* Nb_ad on Nb/Si-terminated C40-NbSi2(11-20), ideal cut, lowest-energy termination: DFT (PBEsol) (remark: the same calculation in r2SCAN missed its lab check on pure metals' adatoms; a lower path may exist; this ideal face wouldn't be stable in equilibrium) migration barrier across [001] 2.32 eV, activation energy Q for diffusion transverse to [001], formation plus migration, at exact stoichiometry and 300 °C 3.65 eV, hopping barrier across [001] measured from the deepest metastable state on the hop path 1.60 eV
* NiAl (Pm-3m), W migration by the vacancy mechanism, on Ni's site, paired with a vacancy of Ni: DFT (r2SCAN) (remark: not checked against measurements; an upper bound; activation energies built on it missed their lab check) Em (3D) 2.79 eV, highest transition-state energy among the impurity hops, referenced to the ground-state impurity–vacancy complex 2.76 eV
* niobium carbide (Fm-3m), interstitial aluminum (Al_i) diffusion: RPBE on r2SCAN geometries (remark: not checked against measurements; the ideal crystal is unstable in this method) Em (3D) 2.34 eV, solution energy at the highest saddle point, relative to bulk Al 9.08 eV
* diffusion of the Si self-interstitial along the coincidence interface of tetragonal WSi2(110) with N-terminated TiN(111), matched at 4:9 surface cells, rotated by 0.2°, TiN strained by 1.2% and 0.4%: RPBE (remark: the same calculation in r2SCAN missed its lab check; an idealized interface) migration barrier Em, [-111] direction 1.13 eV, in-plane migration barrier perpendicular to [-111] 1.13 eV, migration barrier along the easiest direction, referenced to bulk 0.73 eV, migration barrier in the easiest direction minus the bulk's, plus the segregation energy -5.24 eV
* molybdenum disilicide (I4/mmm), gold diffusion by exchange with a vacancy, on Mo's site, paired with a vacancy of Mo: DFT (r2SCAN) (remark: not checked against measurements; an upper bound; activation energies built on it missed their lab check) migration energy in the (001) plane 6.18 eV, upper bound on the barrier to 3D long-range migration, Em 7.27 eV, highest transition-state energy among the impurity hops, referenced to the ground-state impurity–vacancy complex 2.38 eV
* Al2Ti (Cmmm), Al on Ti's site paired with one Ti vacancy, with the a axis shorter than b: DFT (PBEsol) (remark: the same calculation in r2SCAN missed its lab check on diffusion in compounds; may not be converged with the cell's size) activation energy for migration along [010] 2.50 eV, activation energy for diffusion along b (formation + migration), stoichiometric crystal at 300 °C 4.90 eV, migration barrier along the b axis relative to the lowest metastable state on the path 2.40 eV
* titanium trialuminide (I4/mmm), tantalum diffusion by exchange with a vacancy, on Al's site, paired with a vacancy of Al: DFT (r2SCAN) (remark: not checked against measurements; a lower, disordered structure isn't counted; an upper bound; activation energies built on it missed their lab check) migration energy in the (001) plane 1.56 eV, upper bound on the barrier to 3D long-range migration, Em 2.04 eV, highest transition-state energy among the impurity hops, referenced to the ground-state impurity–vacancy complex 1.06 eV
* Al4Ca (I4/mmm), Al_i: DFT (PBEsol) (remark: the same calculation in r2SCAN missed its lab check on diffusion in compounds) Em in the basal plane 0.56 eV, activation enthalpy of diffusion perpendicular to c, ΔHf + ΔHm, at stoichiometry and 300 °C 2.20 eV, migration energy along the c axis 0.63 eV, activation energy for diffusion along c (formation + migration), stoichiometric crystal at 300 °C 2.28 eV
* PtAl2 (Fm-3m), interstitial Pt: DFT (r2SCAN) (remark: this method missed its lab check on diffusion in compounds) Em 2.58 eV, sum of defect formation energy and migration barrier, stoichiometric crystal at 300 °C 3.08 eV
* HZO (Pc), interstitial argon (Ar_i) diffusion, an ordered alloy, path: the lowest for long-range travel along one line, charge 0: hybrid DFT (HSE06) (remark: depends on the cell's size; not checked against measurements) Em 1.56 eV
* zinc-blende GaAs (F-43m), La migration by the interstitial mechanism, path: the lowest for long-range travel, charge +3: DFT (r2SCAN) Em 1.26 eV
* Ni5Al3 (Cmmm), V_Ni, with the a axis shorter than b: RPBE (remark: the same calculation in r2SCAN missed its lab check on diffusion in compounds) energy barrier for migration in the a direction, Em 1.20 eV, activation energy for diffusion along a (formation + migration), stoichiometric crystal at 300 °C 2.14 eV, diffusion barrier along [100] with the lowest metastable state along the pathway as the energy zero 1.07 eV, activation energy for migration along [010] 1.20 eV, activation energy for diffusion along b (formation + migration), stoichiometric crystal at 300 °C 2.14 eV, migration barrier along the b axis relative to the lowest metastable state on the path 1.07 eV
* molybdenum phosphide (P-6m2), ruthenium diffusion by exchange with a vacancy, on Mo's site, paired with a vacancy of Mo: optB86b-vdW on r2SCAN geometries (remark: not checked against measurements; a structure wasn't relaxed in its final electronic state; a saddle isn't fully relaxed; activation energies built on it missed their lab check) migration energy in the (001) plane 3.92 eV, upper bound on the barrier to 3D long-range migration, Em 5.52 eV, highest transition-state energy among the impurity hops, referenced to the ground-state impurity–vacancy complex 2.54 eV
* tantalum disilicide (P6_222), titanium diffusion by exchange with a vacancy, on Ta's site, paired with a vacancy of Ta: optB86b-vdW on r2SCAN geometries (remark: not checked against measurements; an upper bound; activation energies built on it missed their lab check) activation energy for migration in the [001] direction 5.38 eV, upper bound on the barrier to 3D long-range migration, Em 5.42 eV, highest transition-state energy among the impurity hops, referenced to the ground-state impurity–vacancy complex 4.41 eV
* IrAl (Pm-3m), Al_i: DFT (PBEsol) (remark: the same calculation in r2SCAN missed its lab check on diffusion in compounds; a lower path may exist) Em 0.29 eV
* dimolybdenum carbide (Pbcn), aluminum diffusion by exchange with a vacancy, on Mo's site, paired with a vacancy of Mo, axes a < c < b: DFT (r2SCAN) (remark: not checked against measurements; activation energies built on it missed their lab check) activation energy for migration in the [101] direction 2.61 eV, upper limit of the migration energy within the (010) plane 2.64 eV, upper bound on the barrier to 3D long-range migration, Em 2.65 eV, highest transition-state energy among the impurity hops, referenced to the ground-state impurity–vacancy complex 2.39 eV
* hafnium nitride (Fm-3m), cobalt diffusion by exchange with a vacancy, on Hf's site, paired with a vacancy of Hf: HSE06 on r2SCAN geometries (remark: not checked against measurements; a hybrid on so coarse a k-mesh is unreliable in a metal; activation energies built on it missed their lab check) Em (3D) 3.61 eV, highest transition-state energy among the impurity hops, referenced to the ground-state impurity–vacancy complex 3.61 eV
* W adatom on Si-terminated W5Si3-type W5Si3(101), top atoms shifted to the lowest form found in the cut's own cell: DFT (PBEsol) (remark: the same calculation in r2SCAN missed its lab check on pure metals' adatoms; its lowest form is W on Si's site plus Si adatom; a lower path may exist) hopping barrier along [-1-11] 2.54 eV, sum of formation and migration energies for diffusion along [-1-11], stoichiometric composition at 300 °C 3.00 eV, diffusion barrier along [-1-11] measured from the lowest-energy metastable state on the pathway 1.87 eV, saddle-point energy for hopping along [-1-11], referenced to the unreconstructed defect 1.73 eV, migration barrier across [-1-11] 2.71 eV, activation energy Q for diffusion transverse to [-1-11], formation plus migration, at exact stoichiometry and 300 °C 3.17 eV
* diffusion of the pair of substitutional S and a vacancy on Si sites along the (211) twin boundary in C11b WSi2: DFT (r2SCAN) (remark: not checked against measurements) migration barrier Em, [1-20] direction 2.02 eV, migration barrier Em, [21-5] direction 2.38 eV, migration barrier along the easiest direction, referenced to bulk 0.74 eV, migration barrier in the easiest direction minus the bulk's, plus the segregation energy -0.98 eV
* Ta4N5 (I4/m), interstitial copper (Cu_i) diffusion: HSE06 on r2SCAN geometries (remark: not checked against measurements; a lower path may be missing; a hybrid on so coarse a k-mesh is unreliable in a metal) activation energy for migration in the [001] direction 4.25 eV
* o-hafnium oxide (Pca2_1), hafnium-vacancy-assisted migration of hafnium-site silicon, path: the lowest for long-range travel along one line, charge -4: hybrid DFT (HSE06) (remark: not checked against measurements) Em 3.66 eV
* titanium silicon carbide (P6_3/mmc), copper diffusion by exchange with a vacancy, on Si's site, paired with a vacancy of Si: RPBE on r2SCAN geometries (remark: not checked against measurements; activation energies built on it missed their lab check) migration energy in the (001) plane 0.77 eV, highest transition-state energy among the impurity hops, referenced to the ground-state impurity–vacancy complex 0.47 eV
* RuAl (Pm-3m), Zn migration by the vacancy mechanism, on Ru's site, paired with a vacancy of Ru: RPBE on r2SCAN geometries (remark: not checked against measurements; an upper bound; activation energies built on it missed their lab check) Em (3D) 2.25 eV, highest transition-state energy among the impurity hops, referenced to the ground-state impurity–vacancy complex 1.74 eV
* Rh_ad on Rh/Si-terminated B20-RhSi(100), ideal cut, lowest-energy termination: DFT (PBEsol) (remark: the same calculation in r2SCAN missed its lab check on pure metals' adatoms; a lower path may exist) hopping barrier in the faster of two perpendicular in-plane directions 1.07 eV, activation energy of diffusion, formation plus migration (along the faster of two perpendicular surface axes, stoichiometric crystal at 300 °C) 2.35 eV, diffusion barrier along the slower of two orthogonal surface directions 1.66 eV, activation energy of diffusion, formation plus migration (along the slower of two perpendicular surface axes, stoichiometric crystal at 300 °C) 2.94 eV, migration barrier counted from the lowest metastable state on its path (along the slower of two perpendicular surface axes) 1.58 eV
* Pt atom adsorbed on the Pt-terminated (101) surface of Pt2Si (space group I4/mmm), ideal cut, lowest-energy termination: RPBE (remark: the same calculation in r2SCAN missed its lab check on pure metals' adatoms; this ideal face wouldn't be stable in equilibrium) hopping barrier along [010] 0.42 eV, sum of formation and migration energies for diffusion along [010], stoichiometric composition at 300 °C 1.58 eV, migration barrier across [010] 0.57 eV, activation energy Q for diffusion transverse to [010], formation plus migration, at exact stoichiometry and 300 °C 1.73 eV
* TiAlN2 (I4_1/amd), interstitial tin (Sn_i) diffusion, an ordered alloy: optB86b-vdW on r2SCAN geometries (remark: not checked against measurements; a lower, disordered structure isn't counted) Em (3D) 1.63 eV, solution energy at the highest saddle point, relative to bulk Sn 15.63 eV, ΔE (true interstitial − most stable form, on a host atom's site) 0.91 eV, diffusion barrier between interstitial sites, excluding paths that rest on a host atom's site 1.04 eV
* pentatitanium trisilicide (P6_3/mcm), interstitial cobalt (Co_i) diffusion: optB86b-vdW on r2SCAN geometries (remark: not checked against measurements) activation energy for migration in the [001] direction 0.44 eV, upper bound on the barrier to 3D long-range migration, Em 2.33 eV, solution energy at the highest saddle point, relative to bulk Co 0.74 eV
* Al vacancy on Al-terminated L12 Al3Lu(110), ideal cut, lowest-energy termination: DFT (PBEsol) (remark: the same calculation in r2SCAN missed its lab check on pure metals' adatoms; a lower path may exist; this ideal face wouldn't be stable in equilibrium) migration barrier across [001] 1.28 eV, activation energy Q for diffusion transverse to [001], formation plus migration, at exact stoichiometry and 300 °C 1.67 eV
* dihafnium silicide (I4/mcm), V_Hf: DFT (r2SCAN) (remark: this method missed its lab check on diffusion in compounds) Em in the basal plane 1.94 eV, activation enthalpy of diffusion perpendicular to c, ΔHf + ΔHm, at stoichiometry and 300 °C 5.98 eV, migration energy along the c axis 1.94 eV, activation energy for diffusion along c (formation + migration), stoichiometric crystal at 300 °C 5.98 eV
* hexagonal lanthanum oxide (P-3m1), interstitial tungsten (W_i) diffusion, path: the lowest for long-range travel within one plane, charge +2: DFT (PBEsol) (remark: not checked against measurements) Em 2.77 eV, migration volume (positive if pressure raises the barrier) 27.5 Å³, strain derivative of the migration barrier for biaxial strain in the (001) plane (tensile positive) 32 meV/%, minimum strain derivative of the migration barrier over orientations, uniaxial stress along [100] (tensile strain positive) -115 meV/%, max. dE_m/dε over orientations (uniaxial stress ∥ [100], tensile ε > 0) 78 meV/%
* molybdenum mononitride (Pnma), interstitial cobalt (Co_i) diffusion, axes b < c < a: optB86b-vdW on r2SCAN geometries (remark: not checked against measurements; the perfect host can distort, which makes this less sure) activation energy for migration in the [010] direction 3.14 eV, Em (3D) 3.51 eV, solution energy at the highest saddle point, relative to bulk Co 6.72 eV
* Al3Sc (Pm-3m), Ti migration by the vacancy mechanism, on Al's site, paired with a vacancy of Al: PBEsol on r2SCAN geometries (remark: not checked against measurements; an upper bound; activation energies built on it missed their lab check) Em (3D) 1.18 eV, highest transition-state energy among the impurity hops, referenced to the ground-state impurity–vacancy complex 0.87 eV